Crystal & Space group & Case & Functional & Substitution energy E$_{sub}$ [eV] \\
\hline
B$_{4}$HfTi$_{2}$ & Immm, orthorhombic & zirconium replacing titanium (Zr$_{\mathrm{Ti}}$), 1 of 10 replaced & hybrid DFT (HSE06) & 0.65 \\